Calculated properties

Task: estimate the r2SCAN+U result for F4Fe3GaO4 [Pm].
Answer: ρ_calc 4.77 g/cm3 and signed distance to the hull of all other phases (positive above) 26 meV per atom

Task: estimate the r²SCAN result for B8Os2Zr5 [Immm].
Answer: modulus of rigidity (G) 169.9 GPa and tensile modulus 413 GPa

Task: estimate the r2SCAN+rVV10 result for InN6W2Y [Pmc21].
Answer: ρ_calc 8.95 g/cm3, signed distance to the hull of all other phases (positive above) 50 meV per atom and atomization energy per atom 6.02 eV atom⁻¹

Task: estimate the r²SCAN result for AsBaGeInMnNi3Zn [P4/nmm].
Answer: ρ_calc 7.10 g/cm3, signed distance to the hull of all other phases (positive above) 77 meV per atom, atomization energy per atom 3.77 eV atom⁻¹ and total density of states (TDOS) at E_F 0.41 per eV per atom

Q: What does r²SCAN give for GeTi5 [C2/m]?
A: The ΔE_f is -0.25 eV atom⁻¹.

Q: What does r²SCAN give for AlFeGa [Fdd2] (spin polarization neglected)?
A: The ΔE_f is -0.07 eV atom⁻¹.

Q: What does r2SCAN+rVV10 give for Hg4Po3Te [P-43m]?
A: The theoretical electronic band gap is 0.00 eV.

Q: What does r2SCAN+U give for As4Ba3Fe6O20 [P-1]?
A: The net magnetization per magnetic atom after relaxation of the spin directions is 0.00 Bohr magnetons.

Task: estimate the GGA-PBEsol result for Co2CuPd3Zn6 [P-3m1].
Answer: ρ_calc 9.68 g/cm3, signed distance to the hull of all other phases (positive above) 75 meV per atom and total density of states (TDOS) at E_F 0.47 per eV per atom

Q: What does r2SCAN+rVV10 give for Rb3S2Se [Pbam]?
A: The net spin moment is 0.00 μB per atom.

Q: What does PET-MAD, by classical dynamics give for MoO7Pt2 [P21/c] (temperature: 1600)?
A: The mean linear thermal expansion coefficient from 300 to 1600 K by molecular dynamics with a universal interatomic potential is 7.8 ×10⁻⁶ K⁻¹.

Q: What does r²SCAN give for the Al3Fe4Mn (110) surface [I4/mmm]?
A: The surface formation energy is 1.75 J/m^2.

Task: estimate the r²SCAN result for sodium potassium fluorosilicate [P321].
Answer: ρ_calc 2.58 g/cm3 and atomization energy per atom 4.68 eV atom⁻¹

Task: estimate the r2SCAN+rVV10 result for LaBiZnO4 [P-1].
Answer: cell volume per atom 18.6 A^3/atom

Task: estimate the r²SCAN result for Bi2IrO6 [R-3].
Answer: ρ_calc 9.88 g/cm3, signed distance to the hull of all other phases (positive above) 124 meV per atom, atomization energy per atom 4.13 eV atom⁻¹ and total density of states (TDOS) at E_F 0.42 per eV per atom

Task: estimate the r²SCAN result for Ga2O2Ti [Pmma].
Answer: cell volume per atom 14.4 A^3/atom

Q: What does r²SCAN give for Fe13Si2 [P-1]?
A: The modulus of rigidity (G) is 75 GPa and the tensile modulus is 195 GPa.

Q: What does r2SCAN+rVV10 give for FSb2W [C2/m]?
A: The largest atomic magnetic moment is 0.10 Bohr magnetons, the magnetization is 0.01 T, the abs((N_↑ − N_↓)/(N_↑ + N_↓)) at E_F is 35 % and the FM stabilisation energy against the most favourable competing order is 17 meV per magnetic atom.

Task: estimate the r²SCAN result for Ag2Au4Ra [I4/mmm].
Answer: cell volume per atom 21.8 A^3/atom

Task: estimate the r2SCAN+rVV10 result for Co3MnSe4 [P-3m1].
Answer: net spin moment 0.00 μB per atom

Q: What does r²SCAN give for CrNb5O6 [I4/mmm]?
A: The ΔE_f is -2.13 eV atom⁻¹.

Q: What does r²SCAN give for the (0001) surface of Cr2Mn3H5 [P-3m1]?
A: The surface formation energy is 1.06 J/m^2.

Task: estimate the r²SCAN result for the BaTe4Y2 (100) surface [Pnma].
Answer: IP 4.55 eV

Task: estimate the HSE result for 3R-CuLaO2.
Answer: theoretical electronic band gap 3.87 eV